DFT results

When a vacuum-separated Hf0.5Zr0.5O2 (011) slab containing 8 cation planes and constructed from the non-centrosymmetric orthorhombic structure (space group Pca2_1) (polar along c, Hf and Zr ordered in alternate layers, after adsorption of 3 HF on each face of the 37 Å² cell) is calculated with r2SCAN+rVV10 (remark: not checked against measurements; includes the effect of the field from its faces' net charge), the surface excess stress per side of the slab, parallel to the 5.25 Å cell axis (negative if compressive) is -1.22 N/m, the excess stress per surface transverse to the 5.25 Å cell edge (positive values tensile) is -2.67 N/m and the abs. excess shear stress (per face, along the 5.25 Å cell axis) is 0.51 N/m.